A15 Ta3Sb | DFT-PBEsol | density: 15.35 g/cm³ | formation energy with respect to competing phases: -6 meV atom⁻¹ | Fermi-level density of states: 0.30 per eV per atom
tantalum iron aluminum antimonide Ta2Fe3AlSb (#160) | DFT (r2SCAN) | density: 10.99 g/cm³ | formation energy with respect to competing phases: 95 meV atom⁻¹ | cohesive energy per atom: 5.30 eV/atom
indium vanadium oxide InVO4 (#141) | DFT (r2SCAN) | density: 5.20 g/cm³ | formation energy with respect to competing phases: 61 meV atom⁻¹ | cohesive energy per atom: 5.29 eV/atom [lab value: InVO4 (phase not stated): density = 4.61 g/cm³ (crystalline phase)]
ZnAl5 intermetallic (#194) | DFT-PBEsol | density: 3.49 g/cm³ | formation energy with respect to competing phases: 12 meV atom⁻¹ | Fermi-level density of states: 0.36 per eV per atom
yttrium cobalt boride YCo2B2 (#70) | DFT (r2SCAN) | density: 6.38 g/cm³ | formation energy with respect to competing phases: 52 meV atom⁻¹ | cohesive energy per atom: 5.65 eV/atom | Fermi-level density of states: 0.41 per eV per atom
ordered InGeSiAs0.25P0.75 (#4) | r2SCAN+rVV10 | density: 4.57 g/cm³ | formation energy with respect to competing phases: 27 meV atom⁻¹ | cohesive energy per atom: 3.89 eV/atom
Cr2Al4SiB2 (#65) | DFT (r2SCAN) | density: 3.91 g/cm³ | formation energy with respect to competing phases: 106 meV atom⁻¹ | cohesive energy per atom: 4.38 eV/atom | Fermi-level density of states: 0.38 per eV per atom
TlCu3In6SiTe13 (#1) | r2SCAN+rVV10 | density: 5.78 g/cm³ | formation energy with respect to competing phases: 38 meV atom⁻¹ | cohesive energy per atom: 3.15 eV/atom
thallium niobium selenide TlNbSe3 (#36) | r2SCAN+rVV10 | density: 6.95 g/cm³ | formation energy with respect to competing phases: 51 meV atom⁻¹ | cohesive energy per atom: 4.17 eV/atom
silver tin antimonide AgSn2Sb3 (#9) | r2SCAN+rVV10 | density: 5.86 g/cm³ | formation energy with respect to competing phases: 73 meV atom⁻¹ | cohesive energy per atom: 3.02 eV/atom | Fermi-level density of states: 0.05 per eV per atom
Cu13Mg3Co4Pt3Rh3O26 (R3) | r2SCAN+U | density: 7.03 g/cm³ | formation energy with respect to competing phases: 52 meV atom⁻¹
alpha-Mg2C3 | r2SCAN+rVV10 | density: 2.26 g/cm³ | formation energy with respect to competing phases: 61 meV atom⁻¹ | cohesive energy per atom: 5.29 eV/atom [lab value: density = 2.21 g/cm³ (X-ray density)]
tungsten oxide WO3 (#3) | DFT (r2SCAN) | density: 6.73 g/cm³ | formation energy with respect to competing phases: -44 meV atom⁻¹ | cohesive energy per atom: 6.43 eV/atom [lab value: WO3 (P21/c): density = 7.16 g/cm³ (crystalline, approximate), cohesive energy = 2439.8 kJ/mol (standard enthalpy of atomisation at 298 K)]
chalcopyrite ZnGeSb2 | r2SCAN+rVV10 | density: 5.65 g/cm³ | formation energy with respect to competing phases: 15 meV atom⁻¹ | cohesive energy per atom: 2.86 eV/atom
thallium bismuth selenide TlBiSe2 (#164) | r2SCAN+rVV10 | density: 7.95 g/cm³ | formation energy with respect to competing phases: 27 meV atom⁻¹ | cohesive energy per atom: 3.05 eV/atom
RbPbAu3Si2Te6 (#149) | r2SCAN+rVV10 | density: 6.66 g/cm³ | formation energy with respect to competing phases: 30 meV atom⁻¹ | cohesive energy per atom: 3.36 eV/atom
LiTiAl6 (Fm-3m) | DFT (r2SCAN) | density: 2.88 g/cm³ | formation energy with respect to competing phases: 34 meV atom⁻¹ | cohesive energy per atom: 3.72 eV/atom | Fermi-level density of states: 0.28 per eV per atom
titanium tantalum iron silicide Ti4Ta4Fe15Si9 (#216) | DFT (r2SCAN) | density: 8.61 g/cm³ | formation energy with respect to competing phases: 152 meV atom⁻¹ | cohesive energy per atom: 5.42 eV/atom | Fermi-level density of states: 0.29 per eV per atom
HgCdZn intermetallic (#40) | r2SCAN+rVV10 | density: 10.56 g/cm³ | formation energy with respect to competing phases: 80 meV atom⁻¹ | cohesive energy per atom: 1.18 eV/atom | Fermi-level density of states: 0.22 per eV per atom
Ga2Ti2O7 (I4/m) | DFT (r2SCAN) | density: 4.65 g/cm³ | formation energy with respect to competing phases: 12 meV atom⁻¹ | cohesive energy per atom: 5.93 eV/atom
indium zirconium telluride InZr2Te4 (#10) | r2SCAN+rVV10 | density: 5.80 g/cm³ | formation energy with respect to competing phases: 47 meV atom⁻¹ | cohesive energy per atom: 4.38 eV/atom | Fermi-level density of states: 0.39 per eV per atom
AgCuHgZnBr6 (#3) | r2SCAN+rVV10 | density: 5.33 g/cm³ | formation energy with respect to competing phases: 40 meV atom⁻¹ | cohesive energy per atom: 2.45 eV/atom
TiMo2C3 (R-3m) | DFT (r2SCAN) | density: 7.55 g/cm³ | formation energy with respect to competing phases: 57 meV atom⁻¹ | cohesive energy per atom: 6.89 eV/atom | Fermi-level density of states: 0.33 per eV per atom
LaNi12 intermetallic (#139) | DFT (r2SCAN) | density: 8.80 g/cm³ | formation energy with respect to competing phases: 59 meV atom⁻¹ | cohesive energy per atom: 4.65 eV/atom | Fermi-level density of states: 1.13 per eV per atom
LiTiPtGa intermetallic (#119) | hybrid DFT (HSE06) | density: 9.24 g/cm³ | formation energy with respect to competing phases: 292 meV atom⁻¹
Ca2Ta2O6F (#227) | r2SCAN+rVV10 | density: 6.77 g/cm³ | formation energy with respect to competing phases: 74 meV atom⁻¹ | cohesive energy per atom: 6.91 eV/atom | Fermi-level density of states: 0.12 per eV per atom
AlHfBO5 (#15) | DFT (r2SCAN) | density: 6.91 g/cm³ | formation energy with respect to competing phases: 95 meV atom⁻¹ | cohesive energy per atom: 6.97 eV/atom
LiBeP (R3m) | DFT (r2SCAN) | density: 2.06 g/cm³ | formation energy with respect to competing phases: 78 meV atom⁻¹ | cohesive energy per atom: 3.51 eV/atom [lab value: LiBeP (anti-PbFCl type, P4/nmm): density = 1.98 g/cm³]
Li2HfAs2 (P-3m1) | r2SCAN+rVV10 | density: 6.26 g/cm³ | formation energy with respect to competing phases: -38 meV atom⁻¹ | cohesive energy per atom: 4.19 eV/atom | Fermi-level density of states: 0.05 per eV per atom
SrZnOSe (#186) | rev-vdW-DF2 | density: 4.97 g/cm³ | formation energy with respect to competing phases: -38 meV atom⁻¹
Rb2W3O9(TeO3) (#159) | DFT (r2SCAN) | density: 6.11 g/cm³ | formation energy with respect to competing phases: -12 meV atom⁻¹ | cohesive energy per atom: 5.60 eV/atom
Li3MgHf12N16 (C2/m) | DFT (r2SCAN) | density: 11.23 g/cm³ | formation energy with respect to competing phases: 1 meV atom⁻¹ | cohesive energy per atom: 6.81 eV/atom | Fermi-level density of states: 0.10 per eV per atom